Simulation summary

cubic AgCr4MnSe8 (F-43m, no. 216)
functional: v2-sregTM
calculated bandgap: 0.00 eV

orthorhombic CrFe2Si3 (Cmmm, no. 65)
functional: HSE12s
calculated bandgap: 0.00 eV

Fe4PdPtB4 (P4/m), no spin
functional: HISS
calculated bandgap: 0.00 eV

cubic Cu4As6N12O (I-43m, no. 217), at p = 9 GPa
functional: HSE06
calculated bandgap: 0.00 eV

tetragonal ZnIn2GeN4 (I-42m, no. 121)
functional: HSE06
calculated bandgap: 1.61 eV

monoclinic Hf3PtS2Se6 (P2/m, no. 10), +1% uniaxial deformation along [010], cell otherwise fixed
functional: HSE06+D3
calculated bandgap: 0.90 eV

K2MoOCl5 (I4mm), -3% uniaxial strain along [100]
functional: ωB97X
calculated bandgap: 7.74 eV

monoclinic CoCu6Al7 (P2/m, no. 10), (001) plane strained biaxially by +1.5%, remaining dimensions unchanged
functional: HSE06
calculated bandgap: 0.00 eV

trigonal PS (P-3m1, no. 164)
functional: r2SCAN0
calculated bandgap: 1.15 eV

orthorhombic lead titanate (Amm2, no. 38)
functional: HSE06
calculated bandgap: 3.06 eV

tetragonal La2In2O4I3Br (I4mm, no. 107)
functional: DSH
calculated bandgap: 1.98 eV

rhombohedral Hg3Zn2S5 (R3m, no. 160), +2% (11-20) biaxial strain
functional: HSE06
calculated bandgap: 0.87 eV

orthorhombic WMo3S6Se2 (Imm2, no. 44), at p = 1 GPa
functional: GFN1-xTB (tight binding)
remark: doubtful: it relaxed to a cell whose proportions differ from the given one's by over 8%
calculated bandgap: 0.79 eV

tetragonal BaZnPb6 (P4/mmm, no. 123)
functional: r2SCAN
calculated bandgap: 0.00 eV

tetragonal Au4Si (I-42m, no. 121)
functional: HSE06
calculated bandgap: 0.00 eV

orthorhombic KNaTa2O6 (Amm2, no. 38), +3% (100) biaxial strain
functional: WC
calculated bandgap: 2.53 eV

LiO2Br (P42/ncm)
functional: RS-DDH
calculated bandgap: 3.77 eV

In2Al4As5Sb (P3m1), at 8 GPa
functional: HSE06
calculated bandgap: 1.16 eV

monoclinic Sn5SiC4 (Cm, no. 8), at p = 8 GPa
functional: LDA
calculated bandgap: 0.00 eV

413 MAX phase Ti4AlN3, +2% (10-10) biaxial strain
functional: LDA
calculated bandgap: 0.00 eV
experiment: unstrained Ti4AlN3 (P63/mmc): band gap = 0 eV (a metal, no gap)

MgHg5S2Te4 (P3m1), -1.2% biaxial strain in the (0001) plane
functional: N12-SX
calculated bandgap: 0.00 eV

La2Rh3Hg (R-3m)
functional: PBEsol
calculated bandgap: 0.00 eV

orthorhombic C8O4Te2 (Pnnm, no. 58), (001) plane strained biaxially by +3%, remaining dimensions unchanged
functional: mBJ
calculated bandgap: 1.80 eV

trigonal TaNbSi3C5 (P3m1, no. 156), +2% [1-100] uniaxial strain
functional: HSE06
calculated bandgap: 0.00 eV